First-principles data

Task: estimate the r2SCAN meta-GGA result for Au$_2$IrZn$_5$ [I4/mmm, #139].
Answer: stiffness matrix element C$_{11}$ 210 GPa, stiffness matrix element C$_{12}$ 107 GPa, stiffness matrix element C$_{13}$ 134 GPa, stiffness matrix element C$_{33}$ 171 GPa, stiffness matrix element C$_{44}$ 70.0 GPa and stiffness matrix element C$_{66}$ 35.7 GPa